{"formula": "chlorine-passivated silicon (001) surface with 2×1 periodicity", "case": "reaction GeH4(g) + Cl* → GeH3* + HCl(g) (exchange with a surface group; the two bonds swap partners) at a surface Ge atom next to Si, 2.36 nm² cell", "xc": "RPBE//r2SCAN+rVV10", "remark": "not checked against measurements", "activation energy from the adsorbed state [eV]": 2.16, "apparent barrier referenced to separated reactants [eV]": 2.25, "reverse activation energy from the adsorbed products [eV]": 1.11}
{"formula": "Mn(CO)5Br (solid)", "case": "molecular crystal, space group Pnma, 4 formula units per primitive cell", "xc": "rev-vdW-DF2", "average Mn–Br bond length [Å]": 2.527, "average Mn–C bond length [Å]": 1.845, "shortest non-bonded Br...C distance between molecules [Å]": 3.56, "shortest non-bonded O...C distance between molecules [Å]": 3.21, "smallest intermolecular O–O separation [Å]": 3.07, "shortest non-bonded Br...Mn distance between molecules [Å]": 4.25}
{"formula": "amorphous InZnO_x (In/Zn = 1/3)", "case": "Zn atom (neighbours O at 1.93, 1.98 and 2.00 Å; H at 1.69 Å; nearest metal Zn at 2.83 Å; 1.69 Å from the defect) at an O vacancy holding one H (charge +1; as H on metal; the missing O was bonded to 1 In and 3 Zn; nearest metals Zn at 1.9 Å, Zn at 2.0 Å, In at 2.3 Å, Zn at 2.4 Å and Zn at 3.1 Å)", "xc": "LAK ΔSCF on r2SCAN geometries", "remark": "not checked against measurements; a learned potential made the glass; without the cell's charged background, about 0.2 eV higher per unit of positive charge", "ΔBE(Zn 2p) relative to the Zn mean in the defect-free film [eV]": 0.59}
{"formula": "amorphous Si3N4 with surface densities of 4.3 NH2 and 4.3 NH per nm²", "case": "reaction [C5HF6O2]* + Mo(CO)6 → [C5HF6O2]Mo(CO)5* + CO at a full inhibitor layer of hexafluoroacetylacetone (enol) (bound by Hhfac + NH2* → C5HO2F6* + NH3; 1.7 per nm²), less one molecule per cell,, 1.16 nm² cell, gas at 10 Pa", "xc": "transition-state theory on HSE06-D3(BJ)//r2SCAN+rVV10", "remark": "not checked against measurements; its edge-sharing tetrahedra may be unusually reactive; one patch of a glass that a learned potential made; the slab has a lower form; with estimated vibrations", "Arrhenius activation energy at 250 °C, relative to the adsorbed state [eV]": 1.48, "log10 of the rate constant from the adsorbed state in s⁻¹ at 250 °C": -1.3, "common logarithm of the rate coefficient for the reverse process (per second) at 250 °C": 8.3, "log10[k_des(product) (s⁻¹)] at 250 °C": 13.0, "log10 γ (γ = reaction probability per collision) at 250 °C": -11.7}
{"formula": "gaseous Mo(CNMe)⁻", "case": "quartet, anion of: (methyl isocyanide)molybdenum", "xc": "r2SCAN-D4//ωB97X-D3(BJ)", "sextet–quartet electronic energy gap, E(sextet) − E(quartet) [eV]": 0.08}
{"formula": "4H-SiC", "case": "F_{C}-V_{C} associate, 4H polytype, charge +1, Cs symmetry", "xc": "HSE06 at r2SCAN's lattice", "bond length r(F–Si) in the defect centre [Å]": 1.632}
{"formula": "disordered RuO2 layer on Ru(0001), with 3.8 OH per nm² (a model of ruthenium's native oxide)", "case": "reaction Hf(NMe2)4 → C8H23HfN4* + H* (by C-H scission; Hf(NMe2)4 = tetrakis(dimethylamido)hafnium), 1.57 nm² cell, gas at 10 Pa", "xc": "transition-state theory on optB88-vdW//r2SCAN+rVV10", "remark": "r2SCAN+rVV10 missed its lab check on sticking probabilities; a structure isn't fully relaxed; includes a change of the surface's moments; includes a rearrangement of the surface; its electronic state is in doubt; one patch of a glass that a learned potential made; with estimated vibrations", "log10 of the rate constant from the adsorbed state in s⁻¹ at 250 °C": 4.3}
{"formula": "interstitially incorporated Cu in amorphous TiO2", "case": "charge +1, mean over cells' lowest sites", "xc": "DFT-r2SCAN", "remark": "this method missed its lab check; a learned potential made the glass", "d_min(Cu–X), X = any neighbouring atom [Å]": 1.90}
{"formula": "first transition state in the aqueous cleavage of the Si-H bond of Si(SiH3)3-H (a cluster model of silicon) by F⁻ with NH4⁺", "case": "3 further explicit waters, etchant at 1 mol/L, its parts already together, associative path; at this point: Si-F forms", "xc": "ωB97M-V/SMD//B3LYP-D4", "Si–H(leaving group) Wiberg bond index": 0.93, "intrinsic atomic orbital (IAO) charge on the Si center [e]": 0.20, "charge of the departing H atom in the intrinsic atomic orbital basis [e]": -0.12, "Si-F Wiberg bond order (forming bond)": 0.14}
{"formula": "bare (10-10) face of hexagonal wurtzite ZnO", "case": "reaction ZnCl2(CH3CN)2* + 2 H* (on O) → Zn vacancy holding 2 H + ZnCl2(CH3CN)2(g) at a top Zn atom (originally bonded to 3 O), 1.34 nm² cell", "xc": "RPBE//r2SCAN+rVV10", "remark": "not checked against measurements; a state may be metastable", "E_des of the etch product [eV]": 1.04}
{"formula": "SiH2(NEt2)2 adsorbed on Si(100)-(2×1), with one Cl on each dimer atom", "case": "coverage 0.42 per nm², intact", "xc": "rev-vdW-DF2//r2SCAN+rVV10", "remark": "not checked against measurements", "adsorption energy E_ads (negative = exothermic) [eV]": -0.47}
{"formula": "ceria (CeO2)", "case": "N_{i}, with the pure elements as reservoirs", "xc": "r2SCAN with HSE06 band edges", "remark": "a lower state may be missing; not checked against measurements", "formation energy (E_F = E_g/2) [eV]": 3.67, "lowest-formation-energy charge state at midgap [e]": 1}
{"formula": "amorphous InGaO_x (In/Ga = 3/1)", "case": "O atom (bonded to 4 In at 2.13 to 2.40 Å), defect-free, quenched sample 3", "xc": "HSE06 on r2SCAN geometries", "remark": "such values missed their lab check; a learned potential made the glass", "¹⁷O QCC (C_Q) [MHz]": -2.05}
{"formula": "gas-phase dissociative electron attachment e⁻ + SiHMe(OEt)2 → SiHMe(OEt)⁻ + OEt", "xc": "B2GP-PLYP-D3(BJ)//ωB97X-D3(BJ)", "remark": "not checked against measurements; a structure keeps a stray imaginary mode", "thermochemical threshold at 0 K [eV]": 4.14}
{"formula": "NbRh", "sg": "Pmma", "case": "axes b < c < a", "xc": "DFT-r2SCAN", "cell length a [Å]": 13.683, "unit-cell edge length b [Å]": 2.844, "unit cell dimension c [Å]": 4.826}
{"formula": "unsupported (100) nanosheet comprising 6 cationic layers of orthorhombic Pca21-HfO2", "case": "polar axis c, 1×2 cell, bare, doped with 1 Si for Hf per 51 Å² cell, dopants in the second cation layer", "xc": "PBEsol on r2SCAN+rVV10 geometries", "remark": "the same calculation in r2SCAN+rVV10 missed its lab check; the doped film is only metastable; includes the doped film's leaving its phase with the dopants in the middle", "E_seg (vs. middle of the slab, negative = favorable) [eV per Si]": -0.062}
{"formula": "beta-Ga2O3", "sg": "C2/m", "case": "N_{O}, threefold (two tetrahedral Ga neighbors) O site, charge -1", "xc": "DFT-HSE06", "distance between N and its 2 nearest Ga neighbours [Å]": 1.80, "force constant k of the N–Ga stretch (2 nearest Ga atoms) [eV/Å²]": 18.8, "3rd shortest N–Ga interatomic distance [Å]": 1.85, "k_stretch(N–Ga) for the 3rd nearest Ga [eV/Å²]": 14.9}
{"formula": "low-density a-InGaZnO4 (ρ = 5.24 g/cm³)", "case": "Ga atom (bonded to 4 O; 3.59 Å from the defect) at interstitial H (charge -1; as a hydroxyl; nearest metals Zn at 2.4 Å, Zn at 2.4 Å, Ga at 2.6 Å, In at 2.9 Å and In at 3.5 Å)", "xc": "DFT-r2SCAN", "remark": "such values missed their lab check; a learned potential made the glass; it may ionize in a larger cell; metals trap two of the electrons, and in HSE06 such forms are almost never as stable as charge +1", "⁷¹Ga quadrupolar coupling constant C_Q [MHz]": 21.4, "asymmetry parameter of the nuclear quadrupole interaction": 0.66}
{"formula": "Rh(C2H5)(PF3)2* → Rh(C2H4)(PF3)2* + H* on Al/Rh-terminated RhAl(110)", "xc": "r2SCAN+rVV10//rev-vdW-DF2", "remark": "the same calculation in rev-vdW-DF2 missed its lab check", "E_a from the adsorbed reactant [eV]": 0.77}
{"formula": "aqueous-phase Si–O bond-breaking reaction between NH3 and Si(OH)3-OH", "case": "3 further explicit waters, etchant at 1 mol/L, associative path", "xc": "DLPNO-CCSD(T)/CBS//B3LYP-D4 plus ωB97M-V/SMD solvation", "remark": "this method missed its lab check; in ωB97M-V/SMD it lies below a neighboring minimum, so is no barrier from that side", "Gibbs free energy of TS2 (2 H transfers) relative to the separated reactants at 25 °C [kJ/mol]": 115.3, "free energy of the third transition state (Si-O bond breaking with hydrogen transfer) with respect to the isolated reactants at 25 °C [kJ/mol]": 118.0}
{"formula": "dissociation of adsorbed SiClCH3 into adsorbed CH3 and SiCl on the Si-terminated NbSi2(10-12) surface", "xc": "r2SCAN+rVV10//rev-vdW-DF2", "remark": "the same calculation in rev-vdW-DF2 missed its lab check; the surface itself rearranges", "E_a from the adsorbed reactant [eV]": 1.02}
{"formula": "In-Ga-Zn oxide (amorphous, 4:1:1 metal atomic ratio)", "case": "O atom (neighbours Ga at 1.82 Å (which has 4 O), In at 2.11 Å (6 O), In at 2.34 Å (6 O)), defect-free, quenched sample 3", "xc": "r2SCAN ΔSCF", "remark": "not checked against measurements; a learned potential made the glass", "ΔBE(O 1s) relative to the O mean in the defect-free film [eV]": -0.18}
{"formula": "gaseous BH3(thf)", "case": "thf: tetrahydrofuran", "xc": "PBE0-D3(BJ)", "molecular dipole moment [D]": 5.47, "highest occupied molecular orbital eigenvalue, ε_HOMO [eV]": -7.67, "theoretical HOMO–LUMO gap [eV]": 7.25, "ZPE correction to the electronic energy [kJ/mol]": 394.3, "molar entropy under standard conditions of pressure, 298 K [J/(mol K)]": 337, "ω of the strongest IR band (harmonic) [1/cm]": 2502}
{"formula": "gaseous WH2Cl3", "case": "name: trichlorodihydridotungsten", "xc": "ωB97M-V//ωB97X-D3(BJ)", "remark": "a structure keeps a stray imaginary mode", "W 5d weight in the hole orbital created by vertical ionization [%]": 73, "Cl 3p weight in the hole orbital created by vertical ionization [%]": 24, "rms radius of the hole orbital for vertical ionization [Å]": 1.6}